Computed values

## La$_2$PdTe (No. 166)
PBEsol results
elastic Debye temperature θ$_D$: 189.4 K

## HfNbCr$_4$ (No. 216)
LDA results
mean density of states in a window of roughly ±0.2 eV centred on E$_F$: 0.676 states/eV per atom